Calculated properties

MgTe (R-3m), temperature: 900, bands: hse06, carriers: electrons, doping: 19 by phonons at Γ and the response to a field (r²SCAN+rVV10) → ε$_s$ (AMSET input) 18.2, effective polar optical phonon energy 32 meV
SnTe$_2$Zn (R3m), temperature: 600, bands: hse06, carriers: holes, doping: 19 by phonons at Γ and the response to a field (r²SCAN+rVV10) → ε$_s$ (AMSET input) 18.6, effective polar optical phonon energy 14 meV
MoTe2 (R-3m), temperature: 600, bands: hse06, carriers: holes, doping: 19 by phonons at Γ and the response to a field (r²SCAN+rVV10) → ε$_s$ (AMSET input) 16.3, effective polar optical phonon energy 32 meV
NaAgIn2Se4 (P2/c) by phonons at Γ and the response to a field (r²SCAN+rVV10) → ε$_s$ (AMSET input) 22.1, effective polar optical phonon energy 21 meV
GeSnTe$_2$ (Cc) by phonons at Γ and the response to a field (r²SCAN) → ε$_s$ (AMSET input) 72.4, effective polar optical phonon energy 16 meV
keutschite (AgCu2AsS4) by phonons at Γ and the response to a field (r²SCAN) → ε$_s$ (AMSET input) 14.0, effective polar optical phonon energy 29 meV
rhombohedral germanium telluride, temperature: 600, bands: hse06, carriers: electrons, doping: 19 by phonons at Γ and the response to a field (r²SCAN) → ε$_s$ (AMSET input) 59.1, effective polar optical phonon energy 20 meV
AlCuHg$_2$Te$_4$ (Pmn2$_1$) by phonons at Γ and the response to a field (r²SCAN+rVV10) → ε$_s$ (AMSET input) 15.4, effective polar optical phonon energy 12 meV